Computed values

bare (110) face of tungsten, reaction [C4H9O3P]H* + MoO2Cl2 → [C4H9O3P]MoOCl2(OH)* at a full inhibitor layer of butylphosphonic acid (bound by BuPO3H2 → PC4H10O3* + ½ H2; 5.4 per nm²), less one molecule per cell,, cell footprint 1.48 nm² | r2SCAN+rVV10 (remark: not checked against measurements; its electronic state is in doubt; the reference layer relaxed to a lower form; the top may be a constrained point on the way into the layer) | transition-state level, with the zero of energy at the separated reactants: -1.10 eV
intermediate for Si-O bond breaking in aqueous H$_2$SO$_4$ etching of SiO$_2$ (cluster model Si(OSiH$_3$)(OH)$_2$-OSiH$_3$), 3 further explicit waters, etchant at 1 mol/L, its parts already together, associative path; at this point: adduct | ωB97M-V/SMD//B3LYP-D4 | Si-O Wiberg bond order (bond to the leaving group): 0.38 | IAO charge on the central Si atom: 1.87 e | net atomic charge of the leaving O from IAO population analysis: -0.82 e